- CuInSSe in No. 160, point defect V_S[0], 28 atoms per supercell, pure elements as reference: BLYP (remark: doubtful: it includes the strain energy of another functional's geometry) formation energy 0.45 eV